a-Hf$_{2}$Si$_{2}$O$_{5}$N$_{2}$, reaction Hf-N + H2 → Hf-H + H-N of one molecule with one Hf-N bond, at one 2.22 Å bond picked as typical, with the attacked Hf bonded to 3 O and 4 N, and the leaving N to 4 Hf at angles of 94°, 112° and 113° to the bond, before the molecule comes by r²SCAN+rVV10 (remark: a learned potential made the glass) → Bader charge of the attacked Hf 2.52 e, Bader charge of the leaving N -1.71 e
a-HfAl$_{2}$O$_{5}$, reaction Hf-O + H2 → Hf-H + H-O of one molecule with one Hf-O bond, representative Hf–O bond of 2.11 Å, attacked Hf 7-coordinated by O, leaving O bonded to 2 Al and 1 Hf at 100° and 101° to the bond, transition state by r²SCAN+rVV10 (remark: a learned potential made the glass; other bonds change too; the attacked bond doesn't fully break) → Bader charge of the attacked Hf 2.60 e, Bader charge of the leaving O -1.48 e, Bader charge of the molecule's attacking H -0.44 e, Bader charge of the transferred H 0.34 e